Crystal	Symmetry	lab value	Theory	Rigidity modulus [GPa]	Young's modulus E [GPa]	Transverse contraction ratio	Theoretical density [g/cc]	Hydrostatic bulk modulus [GPa]	AU
Be2(BO3)(OH)·H2O	P1	Be2(BO3)(OH)(H2O) (berborite): density = 2.05 g/cm³	r²SCAN+rVV10	50.8	126	0.24	2.09	60.5	4.1
Pr4NS3Cl3	P63mc	-	DFT-r2SCAN	22.1	59.1	0.34	4.87	61.5	0.48
potassium vanadium sulfide K₃VS₄	Pnma, No. 62	-	r²SCAN+rVV10	10.7	27.7	0.30	2.29	22.8	0.15
intermetallic LaY₂Ga	P4/mmm, No. 123	-	DFT-r2SCAN	29.6	72.8	0.23	5.54	44.6	0.99
Cs2NaVO4	P21/m	-	DFT-r2SCAN	16.5	42.9	0.30	4.32	35.7	1.1
intermetallic LaNi₄Cu₈	I4/mmm, No. 139	-	DFT-r2SCAN	49.2	132	0.35	8.76	143	0.98
SrNb₂O₁₁P₂	R3̄m, No. 166	-	DFT-r2SCAN	55.9	140	0.25	3.81	87.4	0.90
lanthanum nickel gallium oxide La₂NiGaO₆	C2/m, No. 12	-	r²SCAN+U	63.2	168	0.33	7.15	164	1.6
γ-MoCuO₄	-	MoCuO4 (α, P-1): bulk modulus = 62 GPa (powder, third-order Birch-Murnaghan fit, B0' = 5.1, high-pressure XRD)	DFT-r2SCAN	39.2	103	0.31	4.86	72.8	2.2
yttrium scandium gallium oxide Y₂Sc₂Ga₂O	I4/mmm, No. 139	-	DFT-r2SCAN	63.6	153	0.21	4.95	86.1	0.21
Mn₃Fe₂SnP₆O₂₄	P1, No. 1	-	r²SCAN+U	54.3	144	0.32	3.66	135	0.14
magnesium manganese nitride Mg₂MnN₂	C2/m, No. 12	-	DFT-r2SCAN	70.6	173	0.23	3.69	95.6	0.91